{"compound": "aminated m-HfO2(001) slab carrying bridge-bonded NH2 (3.8 nm⁻²) and bridge-bonded OH (3.8 nm⁻²)", "system": "reaction MoCl5 → MoCl4* + Cl*, 1.06 nm² cell", "method": "rev-vdW-DF2//r²SCAN+rVV10", "remark": "not checked against measurements; the slab has a lower form", "reaction energy to the adsorbed products, relative to the separated reactants [eV]": -1.49}
{"compound": "clean (100) surface of TiN", "system": "reaction C5H9O2* → C4H9* + CO2 at a full inhibitor layer of pivalic acid (bound by tBuCOOH → C5H9O2* + ½ H2; 3.9 per nm²), 1.78 nm² cell", "method": "RPBE//r²SCAN+rVV10", "remark": "r2SCAN+rVV10 missed its lab check on layers' densities and losses; the path was followed in a higher electronic state", "reaction energy ΔE, products in the adsorbed state [eV]": 1.27, "product desorption energy [eV]": -0.12}